First-principles data

| Formula | Space group | System | Method | Remark | Result |
|---|---|---|---|---|---|
| the gas-phase protolysis MoHCl3 + H2 → MoH2Cl2 + HCl | - | - | transition-state theory with Eckart tunneling on CCSD(T)//ωB97X-D3(BJ) | the same calculation in ωB97M-V missed its lab check on rates; its basis overbinds saddles with such heavy atoms, so the barrier is probably too low | log10 of the rate constant in cm³ molecule⁻¹ s⁻¹ (100 °C, high-pressure limit) -30.3; log10 of the rate constant in cm³ molecule⁻¹ s⁻¹ (200 °C, high-pressure limit) -26.3; log10 of the rate constant in cm³ molecule⁻¹ s⁻¹ (300 °C, high-pressure limit) -23.7; log10 of the rate constant in cm³ molecule⁻¹ s⁻¹ (400 °C, high-pressure limit) -21.8 |
| surface reaction HCOOH* → HCO* + OH* on the (0001) facet of Ru precovered with 1.9 1,3-CHD nm⁻² | - | 1.59 nm² cell, chd: 1,3-cyclohexadiene | rev-vdW-DF2 | not checked against measurements; an adsorbed state may be short-lived | reaction energy (each species adsorbed separately) -0.60 eV |
| otherwise H-covered 3C-SiC(001)-2×1 | - | reaction H(g) + CH3* → CH4(g) (abstraction by a radical) at a surface Si atom, a neighbouring Si bears H, 1.52 nm² cell | HSE06-D3(BJ)//r²SCAN+rVV10 | not checked against measurements; the surface has already gained unpaired spins | adsorption energy before reaction (negative if bound) -0.58 eV |
| amorphous organosilica (SiCOH) with a quarter of its siloxane linkages replaced by Si-CH2-Si (represented by Si32C16O48H32) | - | reaction Si-C + H2S → Si-SH + H-C of one molecule with one Si-C bond, one representative 1.86 Å Si–C bond, first shell of attacked Si: 2 O + 2 C, of leaving C: 2 H + 2 Si at 107°, 110° and 115° from the bond, values at the reaction saddle point | r²SCAN+rVV10 | the glass is a bond-switching model | Bader charge of the attacked Si 2.98 e; Bader charge of the leaving C -0.98 e; Bader charge of the molecule's S -0.48 e; Bader charge of the transferred H -0.02 e |
| ferroelectric LiO3Ta | R3c | substitutional molybdenum impurity at the lithium site (MoLi) | HSE | - | zero phonon line (hole capture at charge +3) 2.73 eV; relaxation energy (hole capture at charge +3) 1.23 eV; mean phonon energy (hole capture at charge +3) 72 meV; lower bound on the Huang Rhys factor (hole capture at charge +3) 17.2; classical barrier to nonradiative capture (hole capture at charge +3) 0.46 eV; emission peak if radiative (hole capture at charge +3) 1.50 eV |
| formation of CH3CHI* and H* from CH3CH2I* on the Rh(111) slab with Cp preadsorbed at a surface density of 1.9 nm⁻² | - | simulation cell of 1.57 nm² in the surface plane | optB88-vdW//rev-vdW-DF2 | the same calculation in rev-vdW-DF2 missed its lab check on clean surfaces' barriers; only an estimate, as no saddle converged; a reactant or product has no intact minimum; the clean surface's cell may differ in width; the clean surface's value is doubtful; further bonds break past the saddle | energy of the transition state less that on the clean surface, both relative to the gas 0.18 eV |
| an N vacancy near the interface of Al2SiO5 on GaN(0001) | - | 4.1 Å into the GaN from interface 1, the Ga face, (0001), of GaN against Al2SiO5, at a site bonded to 4 Ga | HSE | one site in one model | net spin moment (charge state +1) 0.00 μB; shortest distance across the vacancy, Ga-Ga (charge state +1) 3.11 Å |
| amorphous In-Ga oxide (In:Ga = 2:1) | - | In atom (bonded to 6 O; 2.98 Å from the defect) at an O vacancy holding one H (charge +1; as H on metal; the missing O was bonded to 4 In; nearest metals In at 2.0 Å, In at 2.3 Å, In at 2.4 Å, In at 2.5 Å and In at 3.3 Å) | r²SCAN | not checked against measurements; a learned potential made the glass; includes a lasting rearrangement of the glass; without the cell's charged background, about 0.2 eV higher per unit of positive charge; with the core hole its sign may differ | initial-state In 1s binding-energy shift (relative to its element's mean in the defect-free film) -0.06 eV; initial-state In 1s binding-energy shift (relative to the same atom without the defect) 0.03 eV |
| gaseous PhPO3H2 | - | name: phenylphosphonic acid | CCSD(T)//ωB97X-D3(BJ) | not checked against measurements | adiabatic ionization energy 9.35 eV |
| dissociation of adsorbed H2 into 2 adsorbed H on Al/Ni-terminated NiAl(110) precovered with H at 14.9 atoms/nm² | - | simulation cell of 0.94 nm² in the surface plane | harmonic transition-state theory on r²SCAN+rVV10//rev-vdW-DF2 | the same calculation in rev-vdW-DF2 missed its lab check on clean surfaces' barriers; DFT didn't follow the whole path | log10 of the forward rate constant in s⁻¹ (200 °C) 6.3; log10 of the forward rate constant in s⁻¹ (300 °C) 6.9; log10 of the forward rate constant in s⁻¹ (400 °C) 7.4; log10 of the reaction probability per collision from the gas (300 °C, if the layer doesn't block it) -3.9 |
| vacancy-compensated N-doped Hf0.5Zr0.5O2 in the antipolar Pbca phase (anion sites 3.12% N, O sites 1.56% vacant) | - | on a (111) polar-phase template at 0% epitaxial strain, in its own energetically favored orientation, one Hf16Zr16O61N2 quasirandom configuration | HSE06 on r²SCAN+rVV10 geometries | not checked against measurements | highest filled level relative to the polar Pca21 film's (aligned at the anions) 0.03 eV; lowest empty level relative to the polar Pca21 film's (aligned at the anions) 0.03 eV |
| α-quartz GeO2 | P3121 | Al on Ge's site next to N on O's site, charge 0, spin 1, about C1 symmetry, nucleus: O with 1 Al at 1.71 Å and 1 Ge at 1.71 Å, 2.82 Å from the atom with the most spin | HSE | - | principal ¹⁷O hyperfine value (smallest in size) -1.09 MHz; principal ¹⁷O hyperfine value (middle in size) -1.40 MHz; principal ¹⁷O hyperfine value (largest in size) -7.92 MHz; core-polarization part of the isotropic ¹⁷O hyperfine coupling 1.68 MHz |